formula; case; method; remark; result
bare wurtzite ZnO(10-10); ordered monolayer of the thiol C10H5F17S (R-SH → RS* + H*, R = 1H,1H,2H,2H-perfluorodecyl, H* on a surface anion), 1.99 molecules/nm², 1 per cell; rev-vdW-DF2; not checked against measurements; "reaction energy per molecule (from the uncoated surface and the gas, negative if favourable) -2.57 eV; reaction energy per area (from the uncoated surface and the gas, negative if favourable) -5.1 eV/nm²"
first transition state in the aqueous cleavage of the Si-O bond of Si(NHSiH3)2(OH)-OSiH3 (a cluster model of silicon oxynitride) by H3PO4; "3 further explicit waters, etchant at 1 mol/L, associative path; at this point: Si-O forms"; B3LYP-D4/C-PCM; -; "Si-O distance (bond to the leaving group) 1.676 Å; magnitude of the imaginary frequency 78 cm-1; Si-O distance (forming bond) 2.227 Å; angle between the forming bond and the bond to the leaving group 173 degrees"
metathesis reaction SiH2I2 + AlCl3 → SiHClI2 + AlHCl2 in the gas phase; -; ωB97X-D3(BJ); -; "Si-H distance (reacting bond in the first reactant) 1.48 Å; Si-H Mayer bond order (reacting bond in the first reactant) 0.94; Hirshfeld charge on the Si in the first reactant 0.24 e; Al-Cl distance (reacting bond in the second reactant) 2.07 Å; Al-Cl Mayer bond order (reacting bond in the second reactant) 1.27; Hirshfeld charge on the Al in the second reactant 0.54 e"
rutile TiO2; Pd-for-Ti substitution (PdTi); DD-RSH-CAM; a further charge may be stable; highest stable charge 0.00 e
OH-terminated amorphous InGaZnO4 (6.9 OH nm⁻²); "Al atom (in CH3Al; bonded to C, and to 3 O of the surface) of the adsorbed product of the step O-H* + O-AlMe2* → (O)2AlMe* + CH4 (earlier: AlMe3 monomer binds at O-H and loses Me as CH4), surface concentration Γ = 0.86 nm⁻²"; HSE06 ΔSCF on r2SCAN+rVV10 geometries; "its lab check passed, but had no case like this; one small patch, and a learned potential made the glass; the surface is metastable, as it has a lower form; its calibration, in a metal, may not carry over; the product may have lower forms"; core-level Al 2p3/2 binding energy (from the vacuum level of the adsorbate-free surface, calibrated to one measured line) 78.15 eV
chd adsorbed on Al-terminated γ-TiAl(110); chd: 1,3-cyclohexadiene; rev-vdW-DF2; -; "zero-point energy change on adsorption 0 eV; net Bader charge on the adsorbate -0.22 e; work function change on adsorption (one adsorbate per 1.37 nm²) -0.52 eV; highest harmonic wavenumber of the adsorbate 3089 cm-1"
non-crystalline In–Ga–Zn oxide with [In]:[Ga]:[Zn] = 2:2:1; "O atom (bonded to 1 In, 2 Ga and 1 Zn; 3.31 Å from the defect) at interstitial H (charge -1; as H on metal; nearest metals Ga at 1.7 Å, Zn at 1.7 Å, In at 3.0 Å, Ga at 3.0 Å and In at 3.2 Å)"; LAK on r2SCAN geometries; "such values missed their lab check; a learned potential made the glass; usually not the lowest form at this charge; includes a lasting rearrangement of the glass"; quadrupole coupling C_Q of ¹⁷O 2.88 MHz
monoclinic HfO2; W-for-Hf substitution (WHf), q = +2, defect density 1×10²⁰ cm⁻³, without phonon-carrier scattering, orientational average; PBEsol (partly with r2SCAN force constants) + T-matrix and Boltzmann transport; "the same calculation in r2SCAN missed its lab check on dopants that give free carriers; the defect's scattering is probably a little low; the change in the bonds probably reaches beyond the atoms calculated; the host's anharmonic force constants fit less well than usual"; "lattice thermal conductivity at 200 K 19.3 W/(m K); lattice thermal conductivity at 400 K 9.01 W/(m K); lattice thermal conductivity at 600 K 6.10 W/(m K)"
solid In(OtBu)3(C2H7N) (C2H7N has SMILES CNC); hypothetical molecular solid isotypic with the gallium analogue, ordered approximant of a disordered crystal, P21/c, Z(primitive) = 4; rev-vdW-DF2; the real compound may be bridged, and far less volatile; "mean In-O bond length 2.054 Å; mean In-N bond length 2.254 Å; shortest intermolecular O-H contact 1.81 Å; shortest intermolecular O-N contact 2.85 Å; shortest intermolecular H-H contact 2.16 Å; shortest intermolecular In-N contact 4.16 Å"
aqueous conversion of [BiF3(H2O)2] (distorted square pyramidal, singlet) to [BiF3] (trigonal pyramidal, singlet); balanced with H2O(l); r2SCAN-D4/SMD//B3LYP-D4 with no outer waters; not checked against measurements; standard Gibbs energy change at 25 °C 5.0 kJ/mol
free-standing Hf0.5Zr0.5O2 slab (parent phase: polar orthorhombic Pca21, orientation: (111), cation layers: 5); 1×2 slab, polar along c, layer-by-layer Hf/Zr ordering, each 91 Å² cell carrying 1 added OH⁻ on its positive face and as many H⁺ on its negative face; r2SCAN+rVV10; not checked against measurements; energy of the crystal that it was cut from relative to the bulk monoclinic (P21/c) phase 38.7 meV per cation
reaction Al(CH3CH(CH3)O)(CH3)2* → Al(CH3CH(CH3)O)(CH3)* + CH3* on Al-terminated Al3Ti(110); -; rev-vdW-DF2; "this method missed its lab check; no saddle, as the path falls straight to the products; a reactant or product has no intact minimum"; energy of the proposed path's top relative to the gas-phase reactant -1.86 eV